First-principles data

Formula & Case & Functional & Remark & d(Si–H) [Å] & d(Si–N) [Å] & Adsorbate–substrate bond distance d(Si–O) [Å] & z coordinate relative to the highest non-hydrogen atom of the slab without adsorbate [Å] \\
\hline
pristine α-Al$_2$O$_3$(0001) & Si atom (in C4H12NSi; bonded to 2 H and N, and to O of the surface) of reacted SiH3(NEt2) (split into C4H12NSi (on Al and O) and H (on Al)), adsorption density 0.73 nm⁻² & r²SCAN+rVV10 & other products may be lower & 1.47 & 1.86 & 1.69 & 1.9 \\